Compound & System & Theory & Si-F distance at the transition state (a bond that the reaction forms) [Å] & Si-O distance at the transition state (a bond that the reaction breaks) [Å] & Lower bound on the transition state's imaginary frequency [cm-1] \\
\hline
α-quartz SiO2 (0001), 9.7 F/nm² & etch step (*O)SiF3 + F(g) → *O• + SiF4(g) (F• breaking the last Si-O back bond, from the Si side; once the site has reacted with 1 HF), 1.44 nm² cell & r²SCAN+rVV10 & 2.01 & 1.62 & 246 \\